First-principles data

According to HSEsol, Sc24GeTe12S23 (space group Pmm2) has a calculated bandgap of 0.8 eV.
According to r²SCAN, a MnCo5Pt4(1 0 0) slab (space group C2/m) has a workfunction of 4.3 eV.
According to r2SCAN+rVV10, LiGe3P3 (space group I4/m) has a net magnetic moment μ of 0.0 μB per atom.
At the a search for surface states (r2SCAN) level, Be2Ga5P5Se2 (space group Imm2) shows a calculated extension of empty surface states into the gap from the conduction band edge of 0.00 eV, a calculated in-gap extent of occupied surface states above the bulk VBM of 0.00 eV and a calculated combined extension of occupied and unoccupied surface states into the gap of 0.00 eV.
At the PET-MAD, on structures that it relaxed and DFT didn't level, a Mo3Si4(1 1 0) slab (space group I4/mmm) (remark: on (110), next to Mo) shows an energy barrier for H2O(ads) dissociation from a machine learning force field (MLFF), with structures optimised by the same model of 0.82 eV, a MLIP transition-state energy for H2O dissociation on MLIP-relaxed structures of -0.15 eV and a dissociative adsorption energy of H2O with fragments on neighboring sites, relaxed and evaluated with a machine-learned potential of -1.44 eV.
At the HSE06 level, Lu4Sc4GaAl7O24 (space group P-1) (remark: without LO-TO splitting) shows a highest phonon wavenumber at q = 0 (without LO–TO splitting) of 728 cm⁻¹.
At the r2SCANh level, La8PdTa6TeO32 (space group P1) shows a V/N of 14 Å³ per atom.
At the HSE06 level, CsCdInS3 (space group C2/c) shows a calculated bandgap of 3.0 eV.
At the the study of a defect in DD-RSH-CAM (with r2SCAN's lattice and size correction) level, a vacancy on the sulfur sublattice in Cs2Li2ZrS4 (space group P42/mcm) shows an E_C − E_D of the anion vacancy (DD-RSH-CAM) of 1.88 eV and a DD-RSH-CAM depth of the defect's deepest level from the nearer band edge of 1.88 eV.
According to r²SCAN, Mn2Pt2Cu3 (space group C2/m) has a max. atomic moment of 3.92 μB, a saturation magnetization of 0.00 T, an absolute spin polarisation at the Fermi level of 0.00 % and a min(E_non-FM) − E_FM of -51.3 meV per magnetic atom.
According to r2SCAN+rVV10, RbSc4TaB8O2 (space group R-3m) has an area fraction of the dominant facet family in the Wulff shape of 79 %, a crystal elongation from the Wulff construction of 1, a sphericity Ψ of the equilibrium particle shape of 0.50 and an E_form (5 nm NP) of -1.290 eV/atom.
At the HSE06 with spin-orbit coupling level, Al3BC3 (space group Imm2) shows a HSE06 direct–fundamental gap difference including SOC of 0.19 eV and an E_g(HSE06) − E_g(HSE06+SOC) of 0.00 eV.
According to r²SCAN, a Mn2Co2Al(1 0 5) slab (space group I4/mmm) has a surface energy γ of 2.2 J m-2.
According to r2SCAN+D4, Ra5Hg4As2 (space group P-3m1) has a V/N of 43 Å³ per atom.
At the G0W0@r2SCAN level, Sr4Nd4Ga3AlO16 (space group C2) (against: CdTe) (remark: 4f levels left out) shows a calculated QP gap at the G0W0 level of 5.88 eV.
At the r2SCAN+rVV10 level, the (213) surface of Sm5Ag2Sb (space group I4/mcm) shows a surface energy γ of 1.2 J m-2.
According to r²SCAN, the (101) surface of Sc2ZrTaOs4 (space group P4/mmm) has a surface energy γ of 3.0 J m-2.
At the r²SCAN level, Ba7Ca8Ni(O2)16 (space group P1) shows a K_0 of 82 GPa.
According to r²SCAN, a Hf2Mo3N6(11-22) slab (space group P63/mcm) has a surface energy γ of 1.5 J m-2.
According to r2SCAN+rVV10, AgSbTe2 (space group P4/mmm) has a formation energy from the elements of 0.0 eV/atom. When AgSbTe2 (Fm-3m) is measured, the formation enthalpy is -44.5 kJ/mol, or -0.115 eV/atom (298 K, EMF).
At the r²SCAN level, the (120) surface of HfZr2P (space group P42/n) shows a surface energy γ of 1.9 J m-2.
At the PBE0 level, Ba23Sr6CuO30 (space group P1) shows a calculated bandgap of 3.4 eV.
According to r2SCAN+rVV10, AuAsS2 (space group R-3) has a shear elastic modulus of 13 GPa and an E-modulus of 32 GPa.
According to r²SCAN, CaBe31Te32 (space group P-43m) has a V/N of 23 Å³ per atom.
According to r²SCAN, a HfW2N4(1 0 0) slab (space group Pnnm) has a surface energy γ of 2.3 J m-2.
According to RPA, on RPBE's structures, a CaSmPt2(0 0 1) slab (space group Amm2) has a RPA adsorption energy of H of -0.44 eV, a RPA adsorption energy of CO of -0.81 eV and an E_ads(H) − E_ads(CO) (RPA) of 0.38 eV.
At the GGA-PBEsol level, ZrWMo (space group Imma) shows a ρ of 11.41 g/cm³, a decomposition energy (negative if stable) of 2 meV/atom and a density of states at the Fermi level of 0.49 per eV per atom.
At the r2SCAN+U level, a WBO4(1 0 0) slab (space group I41/amd) shows a surface energy γ of 1.1 J m-2.
According to r2SCAN+rVV10, Zr2Te3 (space group R-3) has a K_0 of 58 GPa.
At the r²SCAN level, a Ca3Pt2(2 0 1) slab (space group P4/mbm) shows a surface energy γ of 0.8 J m-2.
According to r²SCAN, BaCa2H6 (space group P4/nmm) has a ρ of 2.77 g/cm³ and a cohesive energy (E_coh) of 2.88 eV/atom.
According to r²SCAN, a Pd5Ge3(3 3 -1) slab (space group C2/c) has a workfunction of 4.8 eV.